Computed values

[LDA (VWN)] orthorhombic Al6 Nb1 Ti1 (Cmmm, No. 65), -0.5% [100] uniaxial strain: N(E) within ~0.2 eV of EF = 0.321 states/eV per atom
[optB88-vdW] Ni3Zn (Pm-3m): N(E) within ~0.2 eV of EF = 1.027 states/eV per atom, Fermi-surface average of vF = 2.491 10⁵ m/s, spin polarization around the Fermi energy = -41.28 %, largest single-site spin moment (m_max) = 0.428 Bohr magnetons